First-principles data

- aqueous reaction Si(OH)3-NHSiH3 + F⁻ (Si–N cleavage, SiN_x cluster model), no further explicit waters, etchant at 1 mol/L, an alternative to the lowest path found, associative path: ωB97M-V/SMD//B3LYP-D4 (remark: this method missed its lab check; with so few waters the separated reactants lie too high, so the etchant seems too reactive; ωB97M-V's Si-N barriers are far below those from measured etch rates) Gibbs free energy of activation ΔG‡ at 25 °C for the greatest climb from the reactants or any previously reached minimum 103.2 kJ/mol
- attack of HF2⁻ in water that cleaves the Si–N bond at the SiH-NH corner of a Si4(NH)6 cage (a model of silicon nitride with the other corners H-capped), 3 further explicit waters, etchant at 1 mol/L, associative path: LC-ωPBE-D3(BJ)/SMD//B3LYP-D4 (remark: this method missed its lab check; ωB97M-V's Si-N barriers are far below those from measured etch rates) Gibbs free energy of activation ΔG‡ at 25 °C for the greatest climb from the reactants or any previously reached minimum 31.3 kJ/mol, base-10 logarithm of the per-bond Eyring rate in s⁻¹ at 25 °C and an etchant concentration of 1 mol L⁻¹ 7.3
- hydrolysis of the Si–F bond of Si(OH)2F-F in water, 3 further explicit waters, in pure water, associative path: ωB97M-V/SMD//B3LYP-D4 (remark: this method missed its lab check) Gibbs free energy of activation ΔG‡ at 25 °C for the greatest climb from the reactants or any previously reached minimum 46.8 kJ/mol, log10 k (Eyring, per bond, k in s⁻¹, 25 °C, pure water) 4.6
- HBr attack on a GaCl2(H2O)-SbH2 cluster representing GaSb with Ga–Sb bond rupture in aqueous medium, 3 further explicit waters, etchant at 1 mol/L, its parts already together, an alternative to the lowest path found, direct path with no adduct: LC-ωPBE-D3(BJ)/SMD//B3LYP-D4 (remark: this method missed its lab check; a structure keeps a stray imaginary mode; the vibrations don't confirm a saddle; the metal has fewer neighbors than in many solids, so may react far more easily than its film; the metal may hold too few waters; ωB97M-V's barriers on metals are below measured ones) Gibbs free energy of activation ΔG‡ at 25 °C for the greatest climb from the reactants or any previously reached minimum 69.3 kJ/mol
- hydrolysis of the Si–O bond of Si(CH3)(OH)2-OSi(OH)3 (a low-k organosilicate cluster model) in aqueous solution, 3 further explicit waters, in pure water, associative path: r²SCAN-D4/SMD//B3LYP-D4 (remark: this method missed its lab check) Gibbs free energy of activation ΔG‡ at 25 °C for the greatest climb from the reactants or any previously reached minimum 93.5 kJ/mol, log10 k (Eyring, per bond, k in s⁻¹, 25 °C, pure water) -3.6
- the aqueous cleavage of the Si-N bond of Si(OH)3-NHSi(OH)3 (a cluster model of silicon nitride) by F⁻, 3 further explicit waters, etchant at 1 mol/L, associative path: ωB97M-V/SMD//B3LYP-D4 (remark: this method missed its lab check; ωB97M-V's Si-N barriers are far below those from measured etch rates) Gibbs free energy of activation ΔG‡ at 25 °C for the greatest climb from the reactants or any previously reached minimum 52.1 kJ/mol, base-10 logarithm of the per-bond Eyring rate in s⁻¹ at 25 °C and an etchant concentration of 1 mol L⁻¹ 3.7, dilute-limit log k at 25 °C (k = second-order Eyring rate constant per bond in M⁻¹ s⁻¹) 3.7
- water-induced Si–O bond scission of Si(OH)F2-OH in aqueous medium, 3 further explicit waters, in pure water, an alternative to the lowest path found, associative path: ωB97M-V/C-PCM//B3LYP-D4 (remark: this method missed its lab check; the vibrations don't confirm a saddle) Gibbs free energy of activation ΔG‡ at 25 °C for the greatest climb from the reactants or any previously reached minimum 76.2 kJ/mol
- Ge-Si bond breaking by acid hydrolysis (H3O⁺, aqueous) in the Ge(SiH3)(OH)2-SiH3 cluster model of SiGe, 3 further explicit waters, etchant at 1 mol/L, an alternative to the lowest path found, dissociative path: LC-ωPBE-D3(BJ)/SMD//B3LYP-D4 (remark: this method missed its lab check; rough, as a constrained structure stands in for a saddle; probably too high, as the hydronium must stay beside the bond; ωB97M-V's barriers for Ge and SiGe are far above those from measured etch rates) Gibbs free energy of activation ΔG‡ at 25 °C for the greatest climb from the reactants or any previously reached minimum 214.4 kJ/mol
- breaking of the silicon–germanium bond of Si(OSiH3)3-GeH3, a cluster mimicking SiGe covered by its native oxide, by the HF2⁻ ion in water, 3 further explicit waters, etchant at 1 mol/L, associative path: ωB97M-V/C-PCM//B3LYP-D4 (remark: this method missed its lab check; B3LYP-D4 and ωB97M-V disagree, so the saddle may be misplaced; ωB97M-V's barriers for Ge and SiGe are far above those from measured etch rates) Gibbs free energy of activation ΔG‡ at 25 °C for the greatest climb from the reactants or any previously reached minimum 63.5 kJ/mol, base-10 logarithm of the per-bond Eyring rate in s⁻¹ at 25 °C and an etchant concentration of 1 mol L⁻¹ 1.7
- H3PO4-mediated Si–N bond cleavage in the Si(NH2)F2-N(SiH3)2 cluster model of SiN_x in water, 3 further explicit waters, etchant at 1 mol/L, an alternative to the lowest path found, associative path: ωB97M-V/SMD//B3LYP-D4 (remark: this method missed its lab check; ωB97M-V's Si-N barriers are far below those from measured etch rates) Gibbs free energy of activation ΔG‡ at 25 °C for the greatest climb from the reactants or any previously reached minimum 53.1 kJ/mol
- aqueous cleavage of the Si-N bond of Si(NH2)-NH at a corner of the cage Si4(NH)6, whose other corners bear H (a cluster model of silicon nitride) by water, 3 further explicit waters, in pure water, associative path: LC-ωPBE-D3(BJ)/SMD//B3LYP-D4 (remark: this method missed its lab check; ωB97M-V's Si-N barriers are far below those from measured etch rates) Gibbs free energy of activation ΔG‡ at 25 °C for the greatest climb from the reactants or any previously reached minimum 74.7 kJ/mol, log10 k (Eyring, per bond, k in s⁻¹, 25 °C, pure water) -0.3
- the aqueous cleavage of the Si-Ge bond of SiH2(GeH3)-GeH3 (a cluster model of SiGe) by HF, 3 further explicit waters, etchant at 1 mol/L, an alternative to the lowest path found, associative path: DLPNO-CCSD(T)/CBS//B3LYP-D4 plus ωB97M-V/SMD solvation (remark: this method missed its lab check; ωB97M-V's barriers for Ge and SiGe are far above those from measured etch rates) Gibbs free energy of activation ΔG‡ at 25 °C for the greatest climb from the reactants or any previously reached minimum 111.6 kJ/mol